Rh on amorphous HfSiO4 by DFT (r2SCAN) (remark: a learned potential made the glass; this method failed a lab check: effective work function on HfO₂) -> effective work function 5.091 eV
crystalline MoW–a-Al2O3 interface, interfacial oxygen 7 nm⁻² by DFT (r2SCAN) (remark: a learned potential made the glass; this method failed its lab check) -> effective work function 4.968 eV
BeMo–a-ZrO2 interface by DFT (r2SCAN) (remark: a learned potential made the glass; this method failed a lab check: effective work function on HfO₂) -> effective work function 3.888 eV
crystalline MoTaC2–a-HfO2 interface, interfacial oxygen 7 nm⁻² by DFT (r2SCAN) (remark: a learned potential made the glass; this method failed its lab check) -> effective work function 4.291 eV
crystalline NbAlN2 on amorphous HfO2 with 7 O/nm² between them by DFT (r2SCAN) (remark: a learned potential made the glass; this method failed its lab check) -> effective work function 4.690 eV
BaNi on amorphous SiO2 by DFT (r2SCAN) (remark: a learned potential made the glass) -> effective work function 2.815 eV, work function of the parted electrode 2.304 eV
crystalline Re3Zr–a-ZrO2 interface, interfacial oxygen 4.5 nm⁻² by DFT (r2SCAN) (remark: a learned potential made the glass; this method failed its lab check) -> effective work function 3.940 eV
crystalline Tl on amorphous Al2O3 by DFT (r2SCAN) (remark: a learned potential made the glass; this method failed its lab check) -> effective work function 3.717 eV
Be3Y on amorphous Al2O3 by DFT (r2SCAN) (remark: a learned potential made the glass; this method failed a lab check: effective work function on HfO₂) -> effective work function 3.531 eV
Hf3Fe on amorphous ZrO2 by DFT (r2SCAN) (remark: a learned potential made the glass; this method failed a lab check: effective work function on HfO₂) -> effective work function 3.673 eV
Co3Ni–a-HfO2 interface by DFT (r2SCAN) (remark: a learned potential made the glass; this method failed a lab check: effective work function on HfO₂) -> effective work function 4.309 eV
crystalline IrNi–a-HfSiO4 interface, interfacial oxygen 4.5 nm⁻² by DFT (r2SCAN) (remark: a learned potential made the glass; this method failed its lab check) -> effective work function 5.720 eV
crystalline Pt3Nb–a-HfO2 interface by DFT (r2SCAN) (remark: a learned potential made the glass; this method failed its lab check) -> effective work function 4.603 eV
crystalline HfNbN2–a-Al2O3 interface by DFT (r2SCAN) (remark: a learned potential made the glass; this method failed its lab check) -> effective work function 4.916 eV
crystalline Re–a-ZrO2 interface, interfacial oxygen 7 nm⁻² by DFT (r2SCAN) (remark: a learned potential made the glass; this method failed its lab check) -> effective work function 4.585 eV
crystalline Ti3HfN4–a-HfO2 interface, interfacial oxygen 7 nm⁻² by DFT (r2SCAN) (remark: a learned potential made the glass; this method failed its lab check) -> effective work function 5.193 eV